First-principles data

Calculations on Zn₂SnO₄ (P₄₁₂₂) with substitutional Mo_Sn on 6.25% of Sn sites, 7.7×10²⁰ /cm³ (periodic dopants in the neutral charge state, lattice vectors of the r2SCAN-relaxed undoped host, spin-orbit effects omitted) with r²SCAN (remark: not checked against measurements) yield an atom-projected weight of Mo at the conduction band edge EC of 0.8 % and an energy of the minority-spin conduction band edge relative to the majority-spin edge of 0.008 eV.